First-principles data

[LDA on r²SCAN+rVV10 geometries] a free film of layered hexagonal (P63/mmc) ZnO, bare, from bulk and surface energies alone (remark: the same calculation in r2SCAN+rVV10 missed its lab check; rough under about 2 nm): thickness below which it is more stable than the wurtzite (P63mc) phase (at that phase's density) = 1.2 nm